Calculations on ZrNbAl (Pmm2) with r²SCAN yield a mean atomic volume of 18.6 Å^3/atom. Calculations on ordered inverse spinel Mg2VO4 (P4122) with r²SCAN yield a mean atomic volume of 10.5 Å^3/atom. With r²SCAN+rVV10, we obtain for ScTeI7 (P3m1) a mean atomic volume of 49.6 Å^3/atom. With r²SCAN, we obtain for Nd2Zr3N3 (P4/n) a mean atomic volume of 18.3 Å^3/atom. Calculations on ZnVN2 (I-42d) with r²SCAN yield a mean atomic volume of 11.4 Å^3/atom. With r²SCAN+U, we obtain for BaTmFe2O5 (Pmma) a mean atomic volume of 12.8 Å^3/atom. With r²SCAN, we obtain for K3OsTa2O6(BO3)2 (Ima2) a mean atomic volume of 12.9 Å^3/atom. With r²SCAN+U+rVV10, we obtain for MnWO3(SeO4) (P21/c) a mean atomic volume of 12.7 Å^3/atom. With r²SCAN, we obtain for InAl(BO3)2 (R-3) a mean atomic volume of 9.1 Å^3/atom. With r²SCAN, we obtain for ScZrN (R3m) a mean atomic volume of 15.8 Å^3/atom. Calculations on Y2Pt3Si (Pmc21) with r²SCAN yield a mean atomic volume of 19.0 Å^3/atom. With r²SCAN, we obtain for CaCu4O3 (Pc) a mean atomic volume of 11.4 Å^3/atom.